Computed values

Calculations on LaGeSe$_{3}$ (R$\bar{3}$) with HSE06+D3 yield an average volume per atom of 28.1 A^3/atom.
With r²SCAN+rVV10, we obtain for Be$_{3}$Cd$_{2}$Se$_{4}$S (Cmc2$_{1}$) an average volume per atom of 20.4 A^3/atom.
Calculations on Ba2InBi2F (P42/mcm) with r²SCAN+rVV10 yield an average volume per atom of 33.7 A^3/atom.
Calculations on Tc$_{3}$Sb$_{3}$As$_{4}$ (Im$\bar{3}$m) with r²SCAN+rVV10 yield an average volume per atom of 18.6 A^3/atom.
With r²SCAN+U+rVV10, we obtain for CuY$_{2}$O$_{4}$ (Cmce) an average volume per atom of 12.4 A^3/atom.
Calculations on In$_{2}$C$_{3}$N$_{6}$ (P321) with r²SCAN+rVV10 yield an average volume per atom of 13.8 A^3/atom.
With r²SCAN+rVV10, we obtain for Al$_{3}$SbBr$_{6}$ (P2$_{1}$) an average volume per atom of 32.5 A^3/atom.
With r2SCAN meta-GGA, we obtain for GaAuHf$_{3}$ (Pmn2$_{1}$) an average volume per atom of 19.6 A^3/atom.